Computed values

Compound  Space group  Case  Theory  Remark  min. stable charge state [e]
GaSb-I  -  Ga-site vacancy neighboring a Be atom occupying a Ga lattice site (VGa–BeGa)  HSE06  Be_Ga–v_Ga can rearrange into a lower defect; shallow levels aren't counted  -3
quartz-type GeO₂  -  H at an interstitial site neighboring a P atom occupying a Ge lattice site (Hᵢ–P_Ge)  HSE06  the host may rearrange around P_Ge–H_i(0); shallow levels aren't counted  0
C  Fd-3m  As on C's site next to As on C's site  HSE06  As_C–As_C(-2) is lower with its parts further apart; shallow levels aren't counted  -2
rhombohedral LaAlO₃  -  Hf atom occupying an Al lattice site neighboring a Hf atom occupying an Al lattice site (HfAl–HfAl)  HSE06  the host may rearrange around Hf_Al–Hf_Al(-1); shallow levels aren't counted  -1
θ-Al2O3  C2/m  vacancy of O next to a vacancy of O  HSE06  shallow levels aren't counted  -1
alpha-quartz SiO₂  #154  C atom occupying an O lattice site neighboring an Al atom occupying a Si lattice site (CO–AlSi)  HSE06  Al_Si–C_O(-3) is lower with its parts further apart; Al_Si–C_O(-3) may not be converged; shallow levels aren't counted  -3